Task: estimate the DD-PBE0 on HSE06 geometries result for the yttrium–hydrogen complex (Y_{Hf}–H_{i}) in hafnon (HfSiO4) (charge +1, spin 1/2, about C1 symmetry, nucleus: Hf with 8 O at 2.05 to 2.30 Å, 2.18 Å from the atom with the most spin) (remark: the isotropic part lacks core polarization).
Answer: isotropic ¹⁷⁷Hf hyperfine coupling a -17.7 MHz and axial ¹⁷⁷Hf hyperfine coupling b (A∥ = a + 2b) -0.73 MHz

Q: What does PBEsol on HSE06 geometries give for the fluorine–yttrium complex (FO–YHf) in monoclinic HfO2 (No. 14) (charge +1, spin 1/2, on the O site with 3 Hf at a mean 2.08 Å, about C1 symmetry, nucleus: Hf with 7 O at 2.06 to 2.18 Å, 2.13 Å from the atom with the most spin) (remark: the isotropic part lacks core polarization)?
A: The isotropic ¹⁷⁷Hf hyperfine coupling a is -14.3 MHz and the axial ¹⁷⁷Hf hyperfine coupling b (A∥ = a + 2b) is 0.45 MHz.

Q: What does PBEsol on HSE06 geometries give for the fluorine–strontium complex (FO–SrHf) in hafnium zirconium oxide HfZrO4 (No. 7) (polar orthorhombic phase, Hf and Zr in alternate (001) planes, charge 0, spin 1/2, on the O site with 2 Hf and 1 Zr at a mean 2.11 Å, about C1 symmetry, nucleus: Hf with 7 O at 2.01 to 2.25 Å, 2.19 Å from the atom with the most spin) (remark: this charge is never the stable one; the defect's images may have set the spin's place; the isotropic part lacks core polarization)?
A: The isotropic ¹⁷⁷Hf hyperfine coupling a is -18.5 MHz and the axial ¹⁷⁷Hf hyperfine coupling b (A∥ = a + 2b) is -0.41 MHz.